Computed values

compound  space group  theory  formation energy [eV atom⁻¹]  experiment
Co2P  Fm-3m  DFT (PBEsol)  -0.5  Co2P (Pnma): formation enthalpy = -45 kcal/mol (298 K)